Calculated properties

Formula; Space group; System; Method; Volume [Å³/atom]
BaPbTi2O6; Pmm2; 1/1 SL; PET-OMat-S (machine-learned potential); 13.3